| formula | space group | case | experimental value | functional | remark | result |
|---|---|---|---|---|---|---|
| K2WCl6 | Fm-3m | - | - | PW91 | - | N(E) within ~0.2 eV of EF 1.091 states/eV per atom |
| bcc elemental sodium | - | - | shear modulus 2.53 GPa, Young's modulus 6.8 GPa (bcc, 298 K), C11 7.32 GPa (single crystal, 298 K), C12 6.22 GPa (single crystal, 299 K, low reliability) | PBE+D4 | - | N(E) within ~0.2 eV of EF 0.457 states/eV per atom; mean magnitude of the group velocity on the Fermi surface 10.73 10⁵ m/s; Hill shear modulus 2.73 GPa; modulus of elasticity (Hill average) 7.37 GPa; elastic constant C11 8.94 GPa; elastic constant C12 7.57 GPa |
| W2Mo | P-3m1 | - | - | SCAN | - | N(E) within ~0.2 eV of EF 0.446 states/eV per atom; mean magnitude of the group velocity on the Fermi surface 8.489 10⁵ m/s |
| In2BSb3 | Imm2 | - | - | r2SCAN+D4 | - | N(E) within ~0.2 eV of EF 0.046 states/eV per atom |
| CsCl-type CaHg | Pm-3m | - | - | PBE+D3 | doubtful | N(E) within ~0.2 eV of EF 0.641 states/eV per atom; mean magnitude of the group velocity on the Fermi surface 7.094 10⁵ m/s |
| SrZrSe3 | P63/mmc | at 2 GPa | - | TPSS | doubtful | N(E) within ~0.2 eV of EF 0.222 states/eV per atom |
| WZrSe3Te | P3m1 | on the lattice of WMoSe3Te | - | PBEsol | - | N(E) within ~0.2 eV of EF 0.387 states/eV per atom |
| AgIn | P3m1 | +1.6% uniaxial strain along [0001], other dimensions held | - | PBE | doubtful | N(E) within ~0.2 eV of EF 0.337 states/eV per atom |
| WMo3Ir2Pt2 | Pmm2 | +3.6% uniaxial strain along [010] | - | PBEsol | - | N(E) within ~0.2 eV of EF 0.579 states/eV per atom; E_strained − E_unstrained 26.18 meV per atom; uniaxial stress (tension positive) 14.79 GPa |
| Fe2MnNi2 | I4mm | - | - | PBEsol | doubtful | N(E) within ~0.2 eV of EF 1.115 states/eV per atom; spin polarization around the Fermi energy -9.95 %; highest spin moment of any atom 2.401 μB |
| WMoN | R3m | on the lattice of TaMoN | - | r2SCAN | - | N(E) within ~0.2 eV of EF 0.559 states/eV per atom; mean magnitude of the group velocity on the Fermi surface 3.813 10⁵ m/s |
| tetragonal barium iron arsenide | I4/mmm | +1.6% uniaxial strain along [001], other dimensions held | - | optB88-vdW | - | N(E) within ~0.2 eV of EF 0.635 states/eV per atom |